DFT results

We ran DFT (LDA) on a free-standing 2D crystal of SnPt3S2Se6 [Pm] (1-layer) (remark: doubtful) and found that its electron affinity is 4.91 eV. We ran HISS on a free-standing 2D crystal of ScSeCl [Pmmn] (2-layer stack) and found that its electron affinity is 4.15 eV.